Computed values

MGGAC predicts that a (100)-oriented surface of Ga3NPAs in Imm2, orthorhombic (5.5 Å thick film) has a calculated Eg of 0.5 eV.

HSE06 gives the V_P^{0} defect (site 1 of 3) in Al7P6As in Imm2, orthorhombic (28-atom cell, chemical potentials of the pure elements) (remark: doubtful: it includes the strain energy of another functional's geometry) an E_f of 4.5 eV.

PBEsol predicts that Hf2ZrCo3 in P4/mmm, tetragonal has a ΔHf of -0.4 eV/atom.

HSE06 predicts that the (10-10) surface of BaZrO3 in R-3c (3.4 Å film) has an IP of 6.4 eV.

r²SCAN+SOC gives a (10-11)-oriented surface of Ag3Ga2 in R-3, rhombohedral (12.0 Å thick film) (remark: doubtful) a near-Fermi-level density of states (DOS, window half-width ≈ 0.2 eV) of 0.285 states/eV per atom.

r2SCAN gives a neutral Au vacancy (4-fold site) in CaAu2GaAl in P4/nmm (30-atom cell) a mean radial displacement of the defect's first coordination shell (positive outward) of -0.149 angstrom and a greatest distance moved by any host atom of 0.158 angstrom.

r2SCAN gives Zn2SnSiN4 in Pmn2_1, orthorhombic an absorption edge at α = 10 μm⁻¹ of 3.638 eV, a R(589 nm) of 18.76 %, a refractive index at a wavelength of 589 nm of 2.520, an imaginary refractive index (589 nm) of 0.134, a refractive index at a wavelength of 193 nm of 2.710 and an imaginary refractive index (193 nm) of 1.031.

r2SCAN gives Sn substituting for Cu in AgCu2PS4 in Pmn21 (1 in 8) a lattice parameter a of 7.556 angstrom, a b of 6.407 angstrom, a length of lattice vector c of 6.387 angstrom, an average bond length at the dopant site (4 nearest neighbors) of 2.680 angstrom and an atomic volume change ΔΩ/Ω0 of 4.563 %.

HSE06 predicts that CaPdBi in F-43m, cubic has a calculated Eg of 0.0 eV.

r2SCAN predicts that the Pd_Au^{0} defect in Ba2PdAu6Si in R-3m, rhombohedral (30-atom cell, chemical potentials of the pure elements) has an E_f of -0.2 eV.

SOGGA gives PbGeSi3 in Imm2, orthorhombic a calculated Eg of 0.0 eV.

BEEF-vdW gives a (100)-oriented surface of Ag2CuSnSe4 in I-42m, tetragonal (11.4 Å thick film) a vacuum work function of 5.2 eV.

r2SCAN gives the Ni_Ru defect (site 2 of 2) in Ru2Rh3Co5 in P3m1, trigonal (Ni doping level: 25%) a near-Fermi-level density of states (DOS, window half-width ≈ 0.4 eV) of 0.986 states/eV per atom, a degree of spin polarisation around EF of -25.57 %, a M_tot per cell of 23.72 μB and a max. atomic spin moment ms of 2.144 μB.

r²SCAN+rVV10 gives Cu2HgGeS2Se2 in C2, monoclinic a calculated ε(lowest unoccupied) − ε(highest occupied) of 0.042 eV.

HSEsol predicts that LaNiCu2 in P-1, triclinic has a near-Fermi-level density of states (DOS, window half-width ≈ 0.2 eV) of 0.390 states/eV per atom.

DD-PBE0 gives the Te_Se^{0} defect (site 2 of 2) in KTlTeSe4 in Cm, monoclinic (28-atom simulation cell) a calculated largest spacing between adjacent energy levels near the Fermi level of 1.051 eV and a calculated ε(lowest unoccupied) − ε(highest occupied) of 1.051 eV.